Calculated properties

Formula; Case; Theory; Remark; ΔE_bulk of the parent phase relative to the m-phase (P21/c) [meV per cation]
free-standing HfO2 slab (parent phase: tetragonal P42/nmc, orientation: (112), cation layers: 16); Miller indices referred to a 3.6 × 3.6 × 5.2 Å cell, clean surface, symmetry-constrained; one-shot HSE06 on r2SCAN+rVV10 orbitals and geometries; not checked against measurements; 155.5